Computed values

* C3 Nb1 Si2 in #156: PBEsol lowest optical phonon at the zone centre (negative if imaginary) 72.76 cm⁻¹
* As4 Cs3 H4 Rb1 in #1, at p = 1 GPa: PBEsol lowest optical phonon at the zone centre (negative if imaginary) 40.22 cm⁻¹
* rock-salt SrO in #225, shear strain of +3.6% between the [001] and [110] directions: WC lowest optical phonon at the zone centre (negative if imaginary) 219.8 cm⁻¹
* Ga5 In1 Sb6 in #146, (0001) plane strained biaxially by +2%: PBEsol lowest optical phonon at the zone centre (negative if imaginary) 35.20 cm⁻¹
* As1 Ge2 P3 Zn2 in #5: PET-OMAD-S (machine-learned potential) lowest optical phonon at the zone centre (negative if imaginary) 85.60 cm⁻¹
* Ag2RuBr6 in Fm-3m, on the lattice of K2RuBr6: PBEsol lowest optical phonon at the zone centre (negative if imaginary) -80.29 cm⁻¹
* Cl3 F1 P1 Rb1 in #1: HSE06 lowest optical phonon at the zone centre (negative if imaginary) 36.11 cm⁻¹
* In2 Ir1 in #12, (001) biaxial strain, ε∥ = +4.5%, ε⊥ = 0: MACE-MPA-0 (machine-learned potential) lowest optical phonon at the zone centre (negative if imaginary) 67.60 cm⁻¹
* CaCo2SiP in I4mm: PBEsol lowest optical phonon at the zone centre (negative if imaginary) 213.9 cm⁻¹, resistivity from phonons at 300 K (in the basal plane) 20.93 μΩ cm, resistivity from phonons at 300 K (along c) 16.43 μΩ cm, electron-phonon coupling constant λ 0.222, electrons' mean free path at 300 K 7.784 nm
* ordered In0.8Al0.2N in #160, -1.5% [1-100] uniaxial strain: PBEsol lowest optical phonon at the zone centre (negative if imaginary) 52.30 cm⁻¹
* B20 RuGe in #198, -1% [111] uniaxial strain: PBEsol lowest optical phonon at the zone centre (negative if imaginary) 118.5 cm⁻¹
* Au2Cu2Sn in I4mm: HSE06 lowest optical phonon at the zone centre (negative if imaginary) 53.58 cm⁻¹